Simulation summary

At the PBEsol on HSE06 geometries level, an O vacancy with added N (charge -1; 2.2 Å into the amorphous InGaZnO4 from the interface; nearest its centre are N at 0.0 Å, Ga at 1.9 Å and Zn at 2.0 Å) in a stack of model 2 of the amorphous SiO2/amorphous InGaZnO4 heterostructure (remark: atoms' shifts narrowly missed their lab check; one small model of the interface; includes a wider rearrangement of the stack) shows a Ga 2p ΔBE due to the defect (initial state, single atom, r = 1.9 Å from the defect centre) of -0.22 eV, a Zn 2p ΔBE due to the defect (initial state, single atom, r = 2.0 Å from the defect centre) of -0.34 eV, a Ga 2p ΔBE due to the defect (initial state, single atom, r = 2.0 Å from the defect centre) of -0.18 eV, an In 3d ΔBE due to the defect (initial state, single atom, r = 2.2 Å from the defect centre) of -0.22 eV, an O 1s ΔBE due to the defect (initial state, single atom, r = 2.8 Å from the defect centre) of -0.30 eV and an O 1s ΔBE due to the defect (initial state, single atom, r = 2.9 Å from the defect centre) of -0.54 eV.